| crystal | system | theory | remark | result |
|---|---|---|---|---|
| a single Co adatom on Cu(111) with Zr in a quarter of its top layer | - | transition-state theory on RPBE with r2SCAN+rVV10's prefactor | not checked against measurements; the adatom is metastable, as it's lower once it enters or rearranges the surface; functionals disagree on its spin; the added element's arrangement is assumed; the prefactor is assumed, and may be tenfold off | adatom-surface atom exchange rate per path at 25 °C 27000 s⁻¹; adatom-surface atom exchange rate per path at 100 °C 1.2e+06 s⁻¹; adatom-surface atom exchange rate per path at 250 °C 9.3e+07 s⁻¹; adatom-surface atom exchange rate per path at 400 °C 1e+09 s⁻¹ |
| short-circuited Mo(110)/wurtzite Al0.67Sc0.33N(0001)/Mo(110) capacitor | 8 cation planes thick, ordered alloy with zigzag chains of the rarer cation, bcc Mo strained to fit the film, single domain, with Y in place of all the outermost cations at its top interface, polarized away from the top interface, planes counted from the interface that the polarization points away from | r2SCAN+rVV10 | not checked against measurements | mean net Bader charge on the cations of cation layer 7 2.22 e; mean net Bader charge on the cations of cation layer 8 2.01 e |